Calculated properties

Formula, System, Method, Remark, Result
the reaction Mo(C6H6)2* → Mo(C6H6)* + C6H6* on Mo(110) precovered with 4.6 O per nm², 1.75 nm² cell, harmonic transition-state theory on RPBE//rev-vdW-DF2, "the path may rise further; only an estimate, as no saddle converged; may be too fast, as any rise to the separated fragments isn't counted", log10(kf/s⁻¹) at 200 °C 4.3; log10(kf/s⁻¹) at 300 °C 5.7; log10(kf/s⁻¹) at 400 °C 6.7
reaction Ru(C2H5)Cp(CO)2* → RuCp(CO)2* + C2H5* on Ru(10-15) precovered with 1.8 (Cp) per nm², supercell area of 1.69 nm², harmonic transition-state theory on rev-vdW-DF2, "this method missed its lab check on clean surfaces' barriers; the barrier may be far too high, as the path may not begin at the reactant's lowest pose; may be too fast, as any rise to the separated fragments isn't counted", log10(kf/s⁻¹) at 200 °C 2.6; log10(kf/s⁻¹) at 300 °C 4.4; log10(kf/s⁻¹) at 400 °C 5.6; log10 of the unblocked reaction probability per gas-surface encounter at 300 °C (no blocking by the layer) 0.0
isomerization of the cyclic adsorbate cyclo[C(CH)CCCCH(O)]* to ring-opened CHC(C)CH(O)CC* on Ir(100), -, harmonic transition-state theory on r2SCAN+rVV10//rev-vdW-DF2, the same calculation in rev-vdW-DF2 missed its lab check on barriers, log10(kf/s⁻¹) at 200 °C 5.2; log10(kf/s⁻¹) at 300 °C 6.7; log10(kf/s⁻¹) at 400 °C 7.7; decadic logarithm of the backward rate coefficient in s⁻¹ at 300 °C 3.2
CHC* → C2* + H* on Rh(100), -, harmonic transition-state theory on r2SCAN+rVV10//rev-vdW-DF2, the same calculation in rev-vdW-DF2 missed its lab check on barriers, "log10(kf/s⁻¹) at 200 °C -1.4; log10(kf/s⁻¹) at 300 °C 1.2; log10(kf/s⁻¹) at 400 °C 3.0; log₁₀(k_−1/s⁻¹), reverse step, per site with θ = 1 for each reacting adsorbate, T = 300 °C 6.1"